Simulation summary

SrCa3Ir2Ag2N2 [No. 65] was studied in PBEsol, where its theoretical band gap Eg equals 0.00 eV.
Within rev-vdW-DF2, CaMgPF [No. 129] is found to have a ΔHf of -2.09 eV per atom.
Within PBEsol, Ag2B2S3Se [P1] (P1 order with 42% unlike pairs) (remark: doubtful) is found to have a hole effective mass mh* harmonically averaged over directions of 0.788 m0.
Mn3N [No. 182] was studied in PBEsol+DMFT, where its max. long-lived d moment (PM state) equals 1.208 μB, its largest equal-time local magnetic moment of any d shell equals 2.338 μB and its mass enhancement m*/m equals 2.758.
Within r2SCAN+D3(BJ), Ta2CSeTe [No. 156] is found to have a N(E) within ~0.2 eV of EF of 0.185 states/eV per atom, a Voigt–Reuss–Hill shear modulus of 51.95 GPa, a Young's modulus (Voigt–Reuss–Hill average) of 124.9 GPa, an elastic stiffness c11 of 245.6 GPa, an elastic stiffness c12 of 46.34 GPa and an elastic stiffness c13 of 18.62 GPa.
Cu4Al2InBS8 [No. 5] (ε_biax = -1% in the (001) plane) was studied in HSE06, where its theoretical Eg (direct) equals 2.666 eV.
LaBi [P4/mmm] (on the lattice of LaSb) was studied in PBEsol, where its theoretical band gap Eg equals 0.00 eV. Measurements on unstrained LaBi (NaCl type, Fm-3m) find a band gap of 0 eV (a metal, no gap).
Be2Si2P3As [No. 6] (P1-type order, 50% pairs of dissimilar atoms) was studied in HSE06, where its crystal density equals 2.947 g/cc, its average nearest-neighbor distance ⟨dNN⟩ equals 2.188 angstrom, its lattice constant a equals 6.296 angstrom, its unit-cell parameter b equals 7.286 angstrom, its c-axis length equals 6.309 angstrom and its ∠(a, c) of the conventional cell equals 109.5 deg.
Tl2SnCl6 [Fm-3m] was studied in LDA, where its theoretical band gap Eg equals 1.98 eV.
Within MS-B86bl, CoPd2 [No. 71] (ε_biax = +2.25% in the (001) plane) is found to have a magnetization M of 0.90 μ_B/atom.
Within vdW-DF-C09, Mg2Cd3AuCu2 [No. 21] is found to have a volume per atom of 16.9 Å³ per atom.
Within CHGNet 0.3.0 (machine-learned potential), Ga5P3As2 [No. 5] (ε_biax = -2% in the (010) plane) is found to have a strain-induced change in total energy of 2.766 meV/atom and an average in-plane normal stress (+ tensile, − compressive) of -0.961 GPa.
Ge3Si3N8 [No. 146] (fixed Zr3Si3N8 cell) was studied in AM05, where its theoretical Eg (direct) equals 0.509 eV.
Within HSE06+D3(BJ), C12H12O4 [No. 12] (under 3 GPa pressure) (remark: without LO-TO splitting) is found to have a highest optical phonon frequency at Γ of 3254 cm-1.
Zr2TiCo3Cu6 [Fmmm] was studied in EAM (force field) (remark: doubtful: it relaxed to a cell whose proportions differ from the given one's by over 8%), where its volume per atom equals 13.3 Å³ per atom.
InAl3N2P2 [No. 156] (fixed GaAl3N2P2 cell) was studied in HSE06, where its theoretical Eg (direct) equals 0.507 eV.
Ti6Mo7 [No. 166] was studied in r2SCAN, where its N(E) within ~0.4 eV of EF equals 0.898 states/eV per atom.
Cu9Ni2Au [No. 123] was studied in r2SCAN, where its volume per atom equals 11.9 Å³ per atom.
Within PBEsol, In9GaPb2 [No. 123] (ε_biax = +0.5% in the (010) plane) is found to have a theoretical band gap Eg of 0.00 eV.
InSc7N8 [No. 166] was studied in PBEsol, where its volume per atom equals 11.4 Å³ per atom.
Within RPA@r2SCAN, Ta2Al3 [No. 139] is found to have a ΔHf of -0.14 eV per atom. Experimentally, Ta2Al3 (phase not stated) has a formation enthalpy of -94.6 kJ/mol (298 K, Knudsen effusion mass spectrometry).
Within PBEsol, Ba2CuAgSb2 [P-6m2] (-2% uniaxial strain along [11-20]) is found to have a volume per atom of 29.2 Å³ per atom.
Within LAK, Cs4TaSb3N8 [No. 81] (remark: doubtful) is found to have an electron effective mass of 0.82 m0.
MoRh6Ga [P4/mmm] (+1.2% uniaxial strain along [100]) was studied in HSE06, where its N(E) within ~0.2 eV of EF equals 0.406 states/eV per atom, its strain-induced change in total energy equals 2.326 meV/atom and its axial stress under uniaxial loading (tensile positive) equals 4.456 GPa.